{"compound": "freestanding Hf0.5Zr0.5O2 membrane with (-111) faces and 6 cation layers, derived from the monoclinic P21/c polymorph", "system": "Hf and Zr in alternate planes, bare, doped with 1 Ce for Hf per 44 Å² cell, dopants in the second cation layer", "method": "r²SCAN on r²SCAN+rVV10 geometries", "remark": "not checked against measurements", "incorporation energy per Ce dopant from fluorite-structure CeO2, with monoclinic HfO2 as by-product [eV per Ce]": 0.884, "Δ(E_vac,near − E_vac,far) on doping (faces near to and far from the dopants) [eV]": -0.04}